First-principles data

formula	symmetry	system	functional	result
monoclinic MnTi2Se4	C2/m, #12	120° spin spiral	PBEsol	largest local spin magnetic moment μ_spin 3.547 Bohr magnetons; energy difference ΔE with respect to the FM-initialised solution 30.58 meV per Mn atom; density of states N(E) averaged over approximately EF ± 0.4 eV 0.622 states/eV per atom
tetragonal MnFe3Te4	P-42m, #111	-	r2SCAN	ΔEf -0.13 eV per atom